DFT results

- alpha-aluminum(III) oxide (space group R-3c), nearest-neighbor $\mathrm{Y_{Al}}$–$\mathrm{V_{Al}}$ pair, charge -3, atom: Y with 7 O at 1.98 to 2.84 Å, part of the defect: HSE06 ΔSCF on r2SCAN geometries (remark: such values missed their lab check, which had only other elements) Y 3d XPS chemical shift vs. Y on the Al site (q = 0) -1.25 eV